Calculated properties

r2SCAN predicts that hexagonal Mn10Ge3Si3 (P-62m) has a D_calc of 6.65 g cm⁻³, an energy above the convex hull of competing phases of 13 meV atom⁻¹, an atomization energy per atom of 3.89 eV per atom and a Fermi-level density of states of 0.37 per eV per atom.
BEEF-vdW, on RPBE's structures predicts that monoclinic Cu6ZnAl3(101) (P21/m) has a S adsorption energy (BEEF-vdW) of -1.22 eV.
r2SCAN gives orthorhombic Fe3B (Pnma) an E_f of -0.17 eV per atom.
r2SCAN predicts that tetragonal Cu4CdZnSn2S8 (P-42m) has a D_calc of 4.69 g cm⁻³, an energy above the convex hull of competing phases of 10 meV atom⁻¹ and an atomization energy per atom of 3.55 eV per atom.
optB86b-vdW gives monoclinic InSbTe4 (C2/m) a net magnetization of 0.00 μB/atom.
HSE06 predicts that orthorhombic Pb15CdZr16O48 (Imm2) (remark: with spin-orbit coupling) has an energy above the convex hull of competing phases of 67 meV atom⁻¹.
RPBE gives tetragonal MnCo3Al2(110) (P4/mmm) (remark: on (110), next to Co and Mn) a RPBE energy barrier for dissociative chemisorption of N2(g) of 1.02 eV and a RPBE transition-state energy for N2 dissociation of 1.02 eV.
r2SCAN predicts that orthorhombic HfTi2C3 (Immm) has a H adsorption energy (r2SCAN) of -0.72 eV, a ΔE_OH* (r2SCAN) of -0.379 eV and a r²SCAN adsorption energy difference ΔE_H − ΔE_OH of -0.34 eV.